DFT results

Formula & Space group & Case & Method & WF [eV] \\
\hline
AlTa3N4 & P63/mmc & (10-11) surface & PBEsol & 4.14 \\
tetragonal BaCaScGaSnO$_3$ & #129 & (103) facet & r²SCAN & 2.50 \\
rhombohedral Y$_3$Ag$_2$Al$_7$ & #166 & (11$\bar{2}$6) facet & r²SCAN & 3.84 \\
Mo5Ge3 & I4/mcm & (112) surface & r²SCAN & 4.17 \\
hexagonal ScAlHf$_2$N$_2$ & #194 & (10$\bar{1}$0) facet & r²SCAN & 3.52 \\
Hf4Tl2GaN2 & P-6m2 & (0001) surface & r²SCAN & 4.35 \\
cubic HfRe & #221 & (111) facet & PBEsol & 4.02 \\
orthorhombic Gd$_3$Ir & #62 & (010) facet & r2SCAN+rVV10 & 2.79 \\
cubic Pd$_3$Se$_4$ & #227 & (111) facet & r²SCAN & 4.99 \\
Ba4La2Cu5TaO14 & P4/mbm & (101) surface & r²SCAN & 4.10 \\
trigonal Fe$_2$Co & #164 & (10$\bar{1}$3) facet & r²SCAN & 4.92 \\
PtHg & P4/mmm & (100) surface & r²SCAN & 4.40 \\
Mn3Co4Si & I4/mmm & (100) surface & r²SCAN & 4.55 \\
tetragonal TiAl$_2$Ge & #119 & (112) facet & LDA & 4.38 \\
cubic Pd$_4$HgSb$_{12}$ & #204 & (310) facet & r2SCAN+rVV10 & 4.65 \\
orthorhombic TiVO$_4$ & #51 & (101) facet & r2SCAN+rVV10 & 5.39 \\
La3Mg3Ni2Zn & P-62m & (10-11) surface, no spin & r²SCAN & 3.07 \\
orthorhombic HoErB$_8$ & #65 & (201) facet & r2SCAN+rVV10 & 3.35 \\
YMg5 & P21/m & (21-2) surface & r²SCAN & 3.66 \\
hexagonal PtIn & #191 & (20$\bar{2}$1) facet & r²SCAN & 4.41 \\
trigonal Ca$_3$Zr$_4$O$_4$ & #164 & (01$\bar{1}$3) facet & r²SCAN & 2.39 \\
cubic Sc$_6$Al$_2$N & #225 & (111) facet & r²SCAN & 3.83 \\
rhombohedral Pd$_4$Sb & #166 & (02$\bar{2}$1) facet & r²SCAN & 4.82 \\
tetragonal Zn$_3$In$_3$As$_4$Te$_2$ & #115 & (116) facet & r2SCAN+rVV10 & 5.37 \\